DFT results

* Hf₂AuB₂ (space group Cmmm, No. 65): DFT-PBEsol lowest zone-centre optic mode frequency (negative when imaginary) 90.99 cm^-1
* Zr₄PdAu (space group P4/mmm, No. 123): DFT (LDA) lowest zone-centre optic mode frequency (negative when imaginary) 67.50 cm^-1